crystal & space group & case & theory & remark & result & observed \\
\hline
beta-PtI2 & P21/c & (001) surface, 13.4 Å film & HSE06@PBE & - & calculated minimum vertical band gap 1.362 eV & - \\
tetragonal GeS₂ & P4₂/nmc, #137 & isolated sheet, 1 monolayer & PBE+D3(BJ) & - & calculated band gap 1.5 eV & bulk GeS2 (amorphous): optical gap = 3.07 eV \\
Ti3MoN2 & Imm2 & (010) surface, 6.2 Å film & GGA-PBEsol & - & work function φ 3.6 eV & - \\
tetragonal Pb₄FeRuTa₂O₁₂ & I4/mmm, #139 & - & r²SCAN & - & magnetic moment per atom 0.3 μB/atom & - \\
HfTa2NbC4 & Cmmm & neutral Ta-on-Nb antisite, 32-atom cell, from the pure elements & r2SCAN+rVV10 & doubtful: it includes the strain energy of another functional's geometry & defect formation enthalpy ΔHf -0.3 eV & - \\
trigonal InGa₂Sb₂Bi & P3m1, #156 & - & PET-OMAD-S (machine-learned potential) & - & min. optical phonon freq. at Γ (imag. as negative) 30.09 1/cm & - \\
tetragonal Ga₂PSb & P4̄m2, #115 & - & GGA-PBE & - & lattice parameter a 4.140 Å; unit cell dimension c 5.881 Å & - \\
monoclinic Ge₃Si₃N₈ & Pm, #6 & - & GGA-PBE & - & average distance d_avg from Ge to the 4 nearest atoms 1.843 Å & - \\